rhombohedral ordered Ga$_{0.5}$Al$_{0.5}$P [R3m, no. 160], neutral antisite Ga on the P sublattice (next to 3 Al and 1 Ga), 28 atoms per supercell, pure elements as reference; PBEsol; defect formation enthalpy ΔH$_f$ 3.49 eV